| formula | symmetry | system | functional | result | lab value |
|---|---|---|---|---|---|
| ordered Zr₀.₅Ti₀.₅GeO₄ | Immm | - | PBEsol | lattice constant a 5.946 Å; lattice constant b 6.460 Å; lattice constant c 6.576 Å | - |
| α-Zr | - | - | PBE | lattice constant a 3.227 Å; lattice constant c 5.161 Å; density 6.508 g/cm³; mean distance to the nearest neighbour 3.183 Å; shortest distance between two atoms 3.183 Å | a = 3.231 Å (α, hP2), density 6.51 g/cm³ (hexagonal, 298 K) |
| GaBS₂ | P6̄m2 | substitutional C on the B site, ε_biaxial = -1.2%, strain plane (0001) in the ordered-cell basis, C doping level 25% | rev-vdW-DF2 | lattice constant a 3.247 Å; lattice constant c 14.70 Å; mean distance from the doped site to its nearest neighbour 1.562 Å; change in volume per atom -0.827 % | - |
| NiAl7 | P-1 | - | PBEsol | lattice constant a 2.822 Å; lattice constant b 4.768 Å; lattice constant c 9.066 Å | - |
| ordered ZrGe₀.₅Si₀.₅O₄ | P4̄m2 | - | PBEsol | lattice constant a 5.918 Å; lattice constant c 8.388 Å | - |
| cubic perovskite HfSrO₃ | - | - | PBEsol | lattice constant a 4.096 Å; density 7.590 g/cm³; mean distance to the nearest neighbour 2.218 Å; mean distance from Hf to its 6 nearest neighbours 2.048 Å | a = 4.08 Å (E2_1 (perovskite type)); HfSrO3 (perovskite): density 7.74 g/cm³ (from unit-cell volume) |
| AlSb | - | Sn substituting for Sb in a sheet, 1 in 18 | PBEsol | lattice constant a 3.370 Å; height between the outermost atoms 6.505 Å; mean distance from the doped site to its 3 nearest neighbours 2.984 Å; change in area per atom -2.600 % | - |
| ordered Hf₀.₅Zr₀.₅SeTe | P2/m | - | r²SCAN+D3(BJ) | lattice constant a 6.581 Å; lattice constant b 3.871 Å; lattice constant c 6.692 Å | - |
| ordered CdS₀.₇₅Te₀.₂₅ | Amm2 | - | PBE | lattice constant a 4.319 Å; lattice constant b 8.646 Å; lattice constant c 12.19 Å; density 4.912 g/cm³; mean distance to the nearest neighbour 2.607 Å; mean distance from S to its 4 nearest neighbours 2.602 Å | - |
| ZnMg₂O₃ | P2/m | substitutional Al on the Zn site, substituted fraction x = 1/8 | r²SCAN | lattice constant a 5.185 Å; lattice constant b 2.998 Å; lattice constant c 7.337 Å; mean distance from the doped site to its 6 nearest neighbours 1.964 Å; change in volume per atom 0.691 % | - |
| Ag₃NaCl₂Br₂ | P4mm | - | PBE | lattice constant a 4.059 Å; lattice constant c 11.57 Å | - |
| Co | Fm3̄m | Cu on a lattice site, substituted fraction x = 1/27 | PBE | lattice constant a 3.519 Å; mean distance from the doped site to its 12 nearest neighbours 2.514 Å; change in volume per atom 0.325 % | - |
| TiSTe | - | substitutional As on the Te site in a sheet, substituted fraction x = 1/12 | PBEsol | lattice constant a 3.514 Å; height between the outermost atoms 3.192 Å; mean distance from the doped site to its 3 nearest neighbours 2.575 Å; change in area per atom -0.987 % | - |
| Li3Sb | Immm | - | r²SCAN | lattice constant a 4.630 Å; lattice constant b 4.632 Å; lattice constant c 6.535 Å; density 3.378 g/cm³; mean distance to the nearest neighbour 2.833 Å; mean distance from Sb to its 8 nearest neighbours 2.834 Å | Li3Sb (phase not stated): density 3.2 g/cm³ (290 K) |
| WSeTe | Cm | substitutional Nb on the W site (next to 1 Se and 5 Te), substituted fraction x = 1/8 | PBE+D3(BJ) | lattice constant a 27.28 Å; lattice constant b 3.403 Å; lattice constant c 5.889 Å; mean distance from the doped site to its 6 nearest neighbours 2.713 Å; change in volume per atom 0.620 % | - |
| HfZnF₆ | Fm3̄m | - | PBE | lattice constant a 8.134 Å | - |
| IrRhCu6 | P-6m2 | - | PBEsol | lattice constant a 5.166 Å; lattice constant c 4.181 Å | - |
| K₃As | P6₃/mmc | substitutional Ge on the As site, substituted fraction x = 1/6 | PBEsol | lattice constant a 5.782 Å; lattice constant c 10.34 Å; mean distance from the doped site to its 11 nearest neighbours 3.645 Å; change in volume per atom 2.503 % | - |
| Mg₂SiO₄ | I4₁/amd | substitutional Al on the Si site, substituted fraction x = 1/4 | PBEsol | lattice constant a 5.740 Å; lattice constant c 8.155 Å; mean distance from the doped site to its 4 nearest neighbours 1.793 Å; change in volume per atom 1.986 % | - |
| FeCuSe₂ | P3m1 | - | PBE | lattice constant a 3.918 Å; lattice constant c 6.532 Å; density 5.303 g/cm³; mean distance to the nearest neighbour 2.386 Å; shortest distance between two atoms 2.349 Å | FeCuSe2 (eskebornite, Pm-3m): density 5.44 g/cm³ (calculated from X-ray cell) |
| B2PN | P-4m2 | C substituting for N, 1 in 8 | r²SCAN | lattice constant a 2.884 Å; lattice constant c 4.182 Å; mean distance from the doped site to its 4 nearest neighbours 1.685 Å; change in volume per atom -0.086 % | - |
| RhCo2Pt3 | P4/mmm | - | PBE | lattice constant a 2.714 Å; lattice constant c 11.38 Å; density 15.97 g/cm³; mean distance to the nearest neighbour 2.659 Å; shortest distance between two atoms 2.642 Å | - |
| hcp Au | P6₃/mmc | Ag on a lattice site, substituted fraction x = 1/36 | PBE | lattice constant a 2.910 Å; lattice constant c 4.902 Å; mean distance from the doped site to its 12 nearest neighbours 2.934 Å; change in volume per atom -0.046 % | - |
| ordered In₀.₅Ga₀.₅S₀.₇₅Se₀.₂₅ | P3m1 | biaxially strained by +1.5% in the (0001) plane | PBE+D3(BJ) | lattice constant a 3.821 Å; lattice constant c 15.93 Å | - |